Simulation summary

When the reaction As-Se + NH3 → As-NH2 + H-Se of one molecule with one As-Se bond in As₂Se₃ glass (at one 2.46 Å bond picked for a low transition state, with the attacked As bonded to 3 Se, and the leaving Se to 2 As at an angle of 91° to the bond, in the product) is calculated with r²SCAN+rVV10 (remark: a learned potential made the glass), the distance from the attacked As to the leaving Se is 3.60 Å, the distance from the attacked As to the molecule's N is 1.87 Å, the distance from the molecule's N to the transferred H is 3.08 Å and the distance from the leaving Se to the transferred H is 1.49 Å.